Simulation summary

DFT-HSE06 gives an O atom (bonded to 2 Si at 1.61 to 1.65 Å with an angle of 153°; 2.4 Å from the defect's centre; 0.3 Å into the amorphous Si4O5N2 from the interface) at interstitial H (charge -1; 1.0 Å into the Si from the interface) in a stack of Si4O5N2 on Si(001) (remark: one small model of the interface; a bond of the stack has broken) an intrinsic-atomic-orbital (IAO) charge of O (ground state) of -0.91 e.